DFT results

AuCaSi (space group Pmma) by PBEsol => lowest ω<sub>opt</sub>(Γ) (< 0 if imaginary) 46.88 cm^-1, λ 0.322, electron MFP at 300 K 10.39 nm
r-BN (space group R3m), +2% biaxial strain in the (0001) plane by rev-vdW-DF2 => lowest ω<sub>opt</sub>(Γ) (< 0 if imaginary) 747.5 cm^-1
IrTi<sub>5</sub> (space group P4/mmm) by HSE06 => lowest ω<sub>opt</sub>(Γ) (< 0 if imaginary) 113.2 cm^-1
Ni<sub>2</sub>Ti (space group Fd-3m), -0.8% strain applied along the [001] axis by PET-OMAD-S (machine-learned potential) => lowest ω<sub>opt</sub>(Γ) (< 0 if imaginary) 30.67 cm^-1
CaSiO<sub>2</sub>S (space group P4mm) by PBEsol => lowest ω<sub>opt</sub>(Γ) (< 0 if imaginary) 200.8 cm^-1
TiS2 (space group P63mc), +2.4% biaxial strain in the (0001) plane by LDA => lowest ω<sub>opt</sub>(Γ) (< 0 if imaginary) 27.64 cm^-1
ZrRb<sub>2</sub>Cl<sub>6</sub> (space group R-3) by r²SCAN => lowest ω<sub>opt</sub>(Γ) (< 0 if imaginary) 14.93 cm^-1, average high-frequency dielectric constant 2.824, n<sub>∞</sub> (orientational average) 1.681, double refraction (n<sub>e</sub> − n<sub>o</sub>) 0.000
C<sub>4</sub>N<sub>6</sub> (space group Cmce), under an applied pressure of 4 GPa by r2SCAN+D3(BJ) => lowest ω<sub>opt</sub>(Γ) (< 0 if imaginary) 89.41 cm^-1
Sn<sub>2</sub>Ge<sub>3</sub>C (space group P3m1), (10-10) biaxial strain, ε<sub>∥</sub> = +2.4%, ε<sub>⊥</sub> = 0 by MACE-MPA-0 (machine-learned potential) => lowest ω<sub>opt</sub>(Γ) (< 0 if imaginary) 44.62 cm^-1
CdAl2SeTe3 (space group P1), +3% uniaxial strain along [010] by r²SCAN => lowest ω<sub>opt</sub>(Γ) (< 0 if imaginary) 52.80 cm^-1, average high-frequency dielectric constant 6.653, n<sub>∞</sub> (orientational average) 2.579
BiAuS<sub>2</sub> (space group R-3m), biaxially strained by -1.5% in the (0001) plane by WC => lowest ω<sub>opt</sub>(Γ) (< 0 if imaginary) 42.96 cm^-1
GaAlSc (space group I4/mmm) by PET-OMat-S (machine-learned potential) => lowest ω<sub>opt</sub>(Γ) (< 0 if imaginary) 96.24 cm^-1
Sn<sub>2</sub>Co (space group I4/mcm) by PBEsol => lowest ω<sub>opt</sub>(Γ) (< 0 if imaginary) 104.1 cm^-1
CdCN2 (space group R-3m), +1.5% shear strain between [0001] and [11-20] by PBEsol => lowest ω<sub>opt</sub>(Γ) (< 0 if imaginary) 187.7 cm^-1
AgTmSe<sub>2</sub> (space group P-42<sub>1</sub>m) by MACE-MPA-0 (machine-learned potential) => lowest ω<sub>opt</sub>(Γ) (< 0 if imaginary) 39.76 cm^-1
AlInTe<sub>3</sub> (space group R32) by PET-OMAD-S (machine-learned potential) => lowest ω<sub>opt</sub>(Γ) (< 0 if imaginary) 38.35 cm^-1